Sr(Hf) substitutional point defect at the 180° domain wall with (010) wall plane in FE orthorhombic Pca2_1 HfO2, tetragonal order parameter of equal sign on both sides, polar layers in registry, charge q = -2, defect at (0, 0, 0) referred to the nonpolar parent cell, 53 Å² of wall per defect, wall moves by O shifting within its tetrahedral cation cage by HSE06 on r²SCAN+rVV10 geometries (remark: not checked against measurements) → clean-wall barrier for an equal wall area 0.254 eV
Sn_4 on NH-terminated TiN(111), NH filling every site of the next N layer, unreacted with the surface by r²SCAN+rVV10 (remark: this method missed its lab check; a lower flat form between the capping groups may have been missed; an idealized termination) → energy of the heaped or upright form less the flat-lying form 0.01 eV
Se + Se system (two neutral atoms in free space), lowest-lying state found, classical elastic scattering, repulsive part of the interaction, vs. relative kinetic energy by scalar-relativistic MP2 (remark: not checked against measurements) → momentum-transfer cross section at 100 eV 4.17 Å², momentum-transfer cross section at 300 eV 2.56 Å²
an isolated pair of neutral Be and Pb atoms, lowest electronic state found, spin-unrestricted by scalar-relativistic r²SCAN → number of excess majority-spin electrons at a distance of 0.15 Å 0.00, number of excess majority-spin electrons at a distance of 0.2 Å 0.00, number of excess majority-spin electrons at a distance of 0.25 Å 0.00, number of excess majority-spin electrons at a distance of 0.3 Å 0.00, number of excess majority-spin electrons at a distance of 0.35 Å 0.00, number of excess majority-spin electrons at a distance of 0.4 Å 0.00
Mo in place of one Co atom 3.0 Å below the Co/Si-terminated CoSi(100) surface by BEEF-vdW on rescaled rev-vdW-DF2 geometries (remark: the same calculation in rev-vdW-DF2 missed its lab check on pure metals; the clean slab may be magnetic) → E_f(Mo_Co) vs. solid Mo and FM bulk Co 1.60 eV
hexagonal TlPdY (#189), cell and coordinates from the r²SCAN meta-GGA by r²SCAN+SOC → ρ₀λ product along a (constant mean free path approximation) 35.2 ×10⁻¹⁶ Ω m², ρ₀λ product along c (constant mean free path approximation) 11.4 ×10⁻¹⁶ Ω m², ρλ (constant λ, from direction-averaged σ) 20.8 ×10⁻¹⁶ Ω m²
originally adsorbate-free (101) facet of anatase TiO2 after an uptake of 5.2 HBr per nm², 1.16 nm² surface cell by r²SCAN+rVV10 (remark: from a provisional projection) → ⟨ICOHP⟩ of intact Ti–O back bonds, before modification, surface Ti sites taking up 1 added Br -4.78 eV, avg. ICOHP (Ti–O back bonds, intact), after modification, surface Ti bound to 1 added Br -4.03 eV
gas-phase dissociative electron attachment e⁻ + NbO(OMe)2 → Nb(OMe)2 + O⁻ by r²SCAN-D4//ωB97X-D3(BJ) (remark: not checked against measurements) → 0 K thermochemical threshold energy 5.81 eV
Re2Al (I4/mmm), off-center O on Al's site by RPBE (remark: not checked against measurements) → relative formation energy of O (most stable site = 0) under extreme Re-rich conditions, at which a native defect forms at no energy cost 0.40 eV, relative formation energy of O (most stable site = 0) under extreme Al-rich conditions, at which a native defect forms at no energy cost 2.14 eV, defect formation energy relative to the lowest-energy O site, with chemical potentials halfway between their extremes 1.27 eV
otherwise clean Si0.5Ge0.5(001)-(2×1) strained to the Si lattice constant (−2.0%), reaction H* + H* → H2(g) (recombinative desorption) at the two atoms of one dimer (Si-H and Ge-H), 2.36 nm² surface cell by r²SCAN+rVV10 (remark: not checked against measurements; one random arrangement of the alloy; other bonds change too; the reference surface relaxed to a lower form; the surface rearranged as it relaxed) → ΔE_rxn (separated products) 1.67 eV, reaction energy ΔE before by-product desorption, products adsorbed 1.60 eV, ΔE_des of the gaseous product 0.06 eV
fourth transition state in the aqueous cleavage of the Si-N bond of Si(NH2)2(OH)-N(SiH3)2 (a cluster model of silicon nitride) by HF with H3O⁺, 3 further explicit waters, etchant at 1 mol/L, its parts already together, associative path; at this point: H transfer by ωB97M-V/SMD//B3LYP-D4 → WBI(Si–N_leaving) 0.62, charge of the central Si in Knizia's intrinsic atomic orbital scheme 1.79 e, leaving-nitrogen IAO charge -1.32 e
Mo (110), bare, reaction AlEt3 → C6H14Al* + H* (by C-H scission; AlEt3 = triethylaluminium) at a full inhibitor layer of butanethiol (bound by BuSH → C4H9S* + ½ H2; 5.9 per nm²), 1.54 nm² supercell by r²SCAN+rVV10 (remark: not checked against measurements; a structure isn't fully relaxed; from a constrained structure, not a true saddle; the inhibitors move aside, over an unknown barrier) → energy of the transition state with respect to the separated reactants 2.54 eV, E_a from the adsorbed state 3.10 eV, ΔE_TS, inhibited minus uninhibited surface, each at its best site 4.72 eV
amorphous In-Zn-O with In:Zn = 5:1, In atom (bonded to 6 O; 3.60 Å from the defect) at an O vacancy holding one H (charge +1; as H on metal; the missing O was bonded to 3 In and 1 Zn; nearest metals In at 2.0 Å, Zn at 2.5 Å, In at 2.6 Å, In at 2.8 Å and In at 3.0 Å) by LAK on r²SCAN geometries (remark: such values missed their lab check, which had only other elements; a learned potential made the glass; the sign means little, as η is near 1) → quadrupole coupling constant C_Q of ¹¹⁵In -201 MHz
amorphous In-Ga oxide (In:Ga = 1:1), O atom (bonded to 2 In and 1 Ga; to 3 In and 1 Ga without the defect; 2.14 Å from the defect) at interstitial H (charge +1; as a hydroxyl; nearest metals In at 2.6 Å, In at 2.7 Å, In at 2.7 Å, In at 3.0 Å and Ga at 3.0 Å) by HSE06 on r²SCAN geometries (remark: such values missed their lab check; a learned potential made the glass; includes a lasting rearrangement of the glass) → nuclear quadrupole coupling constant C_Q of ¹⁷O -1.73 MHz
amorphous indium gallium zinc oxide with an atomic ratio of In:Ga:Zn = 3:1:2, O atom (bonded to 1 In and 2 Zn; 3.54 Å from the defect) at an O vacancy (charge +2; the missing O was bonded to 1 In, 1 Ga and 2 Zn; nearest metals Zn at 2.6 Å, Zn at 2.9 Å, Ga at 3.1 Å, In at 3.1 Å and In at 3.4 Å) by HSE06 on r²SCAN geometries (remark: such values missed their lab check; a learned potential made the glass; includes a lasting rearrangement of the glass) → nuclear quadrupole coupling constant C_Q of ¹⁷O 3.74 MHz
amorphous SiO2 surface with an OH density of 4.1 nm⁻², reaction O-H* + AsH3 → O-AsH2* + H2, 1.45 nm² supercell by r²SCAN+rVV10 (remark: this method missed its lab check on barriers; one patch of a glass that a learned potential made; the slab has a lower form) → E_a from the adsorbed state 2.70 eV, energy of the transition state with respect to the separated reactants 2.28 eV
gas-phase dissociation AlH(NEtMe)⁺ → AlH + NEtMe⁺ (rearranged) by ωB97M-V//ωB97X-D3(BJ) (remark: not checked against measurements) → dissociation energy D_0 1.38 eV
monoclinic HfO2(-111) after fluorination to a coverage of 18.3 F/nm², one impact of a neutral 25 eV F atom, incidence: normal, impact parameters: 1.14 Å (F, 1.0 Å above origin) and 1.30 Å (Hf, 0.5 Å below origin), slab temperature: 0 K, depth origin: topmost host atom, positive downward by r²SCAN molecular dynamics (remark: one trajectory, not a mean) → depth z of the projectile 26.7 fs into the simulation 0.08 angstrom, depth z of the projectile 32.2 fs into the simulation 0.60 angstrom, depth z of the projectile 39.6 fs into the simulation 1.19 angstrom, depth z of the projectile 93.7 fs into the simulation 1.92 angstrom, depth z of the projectile 177.8 fs into the simulation 1.31 angstrom, depth z of the projectile 239.6 fs into the simulation 1.87 angstrom
gaseous ZnC7H15NS2 in the saturated vapor over solid Zn2(S2CNEt2)2(Et)2, molecular crystal in the P21/c structure, primitive cell of 2 formula units by PBE0-D4//rev-vdW-DF2 (remark: the same calculation in rev-vdW-DF2 missed its lab check on differences between like compounds; melting and decomposition are ignored; this method overstates metal-organics' vapor pressures, on average over tenfold) → mole fraction at the temperature giving a vapor pressure of 1 Torr 1
amorphous phase of MgSiO3, reaction Si-O + HF → Si-F + H-O of one molecule with one Si-O bond, local environment of one typical 1.61 Å bond: 4 O around the attacked Si, 2 Si and 1 Mg around the leaving O, whose remaining bonds make 126° and 130° with that bond by rev-vdW-DF2 on r²SCAN+rVV10 geometries (remark: not checked against measurements; a learned potential made the glass; other bonds change too; the search is unsure in glasses with a metal) → pre-reactive complex energy relative to the separated reactants (free molecule and empty glass) -0.04 eV
Ta(NMe2)5 adsorbed on bare RuAl(110), coverage 1.00 per nm², intact by rev-vdW-DF2 (remark: at best metastable, as a reacted form is lower in r2SCAN+rVV10) → shortest bond from adsorbate N to surface Ru 2.19 angstrom
gaseous BeBr, name: beryllium monobromide by ωB97M-V//ωB97X-D3(BJ) → beryllium 2s content of the orbital vacated by vertical electron removal 72 %, bromine 4p content of the orbital vacated by vertical electron removal 11 %, share of the vertical-ionization hole orbital not accounted for by the isolated atoms' occupied shells 14 %, root-mean-square (RMS) radius of the orbital from which the electron is removed in vertical ionization 1.6 angstrom
Ca + Cu system (two neutral atoms in free space), lowest-lying state found, classical elastic scattering, repulsive part of the interaction, vs. relative kinetic energy by scalar-relativistic ωB97M-V (remark: not checked against measurements) → momentum-transfer cross section at 100 eV 3.21 Å², momentum-transfer cross section at 300 eV 1.90 Å², momentum-transfer cross section at 1000 eV 1.01 Å², momentum-transfer cross section at 3000 eV 0.506 Å²
Fe + Ta system (two neutral atoms in free space), lowest-lying state found, central collision (b = 0), energy in the centre-of-mass frame by scalar-relativistic CCSD(T) (remark: not checked against measurements) → apsis of the collision at 300 eV 0.837 angstrom